Formula; Space group; System; Method; Remark; Result
HfMoPtTi; I4/mmm; -; mBEEF; -; cell volume per atom 16.4 Å³/atom
ScSnTe; P4/nmm; biaxially strained by -1% in the (001) plane; GGA-PBEsol; -; (001) out-of-plane strain 0.597 %
ordered InP0.5Sb0.5; Pmn21; -; WC; -; calculated energy gap 0.00 eV
ordered Zn0.2Hg0.8Se; I-4; -; HISS+SOC; -; average electron effective mass 0.04 m0
ordered Si0.5Ge0.25Sn0.25; P3m1; (10-10) biaxial strain, ε∥ = -3%, ε⊥ = 0; HISS+SOC; -; near-Fermi-level density of states (DOS, window half-width ≈ 0.2 eV) 0.051 states/eV per atom
Bi2OTe2; Cmc21; -; r²SCAN; doubtful; directionally averaged hole effective mass (harmonic mean) 0.646 m0
Al4CoCuTi4; Amm2; -; SevenNet-l3i5 (machine-learned potential); -; ΔEf -0.42 eV per atom
Cd2Mg4OS5; Cm; -; MACE-MPA-0 (machine-learned potential); -; ΔEf -1.27 eV per atom
B2NPt2Sr; I4/mmm; pressure: 5 GPa; r2SCAN+SOC; -; cell volume per atom 12.8 Å³/atom
CrHf2Mn3; R-3m; -; r²SCAN; doubtful; ΔEf -0.16 eV per atom
AlCuHg2Te4; I-4; -; GGA-PBEsol; doubtful; "average lattice thermal conductivity at 300 K 1.798 W/(m K); c-axis lattice thermal conductivity at 300 K 1.739 W/(m K); lattice thermal conductivity (κxx + κyy + κzz)/3 at 300 K with one isotope per element 1.803 W/(m K)"
Al2SiS; I-42d; -; r²SCAN; -; average electron effective mass 0.34 m0